Mn3S2Se (space group I-4m2), ε_biax = -1.2% in the (001) plane by PBE (remark: not the ground state) -> cell length a 4.009 angstrom, c 17.48 angstrom, crystal density 3.641 g cm⁻³, avg. NN distance r_NN 2.459 angstrom, shortest bond length from Se to its first coordination sphere 2.551 angstrom, longest Se bond length in the first coordination shell 2.551 angstrom
CoNi2GeAl2 (space group P4mm), +2.4% axial strain in the [110] direction by PBE -> cell length a 2.943 angstrom, c 8.537 angstrom, crystal density 6.805 g cm⁻³, avg. NN distance r_NN 2.488 angstrom, shortest bond length from Ni to its first coordination sphere 2.492 angstrom, longest Ni bond length in the first coordination shell 2.943 angstrom